DFT results

With r2SCAN, we obtain for an O atom (bonded to 2 In and 1 Ga; 2.85 Å from the defect) at an O vacancy holding one H (charge +1; as H on metal; the missing O was bonded to 1 In and 3 Ga; nearest metals Ga at 2.0 Å, Ga at 2.3 Å, Ga at 2.4 Å, In at 2.5 Å and Ga at 3.7 Å) in InGaZnO₄ with an amorphous structure (remark: not checked against measurements; a learned potential made the glass; without the cell's charged background, about 0.2 eV higher per unit of positive charge; with the core hole its sign may differ) an initial-state chemical shift of the O 1s binding energy from its mean in the defect-free film of -0.11 eV and an O 1s BE shift (initial state only, same atom, defective minus pristine) of 0.04 eV.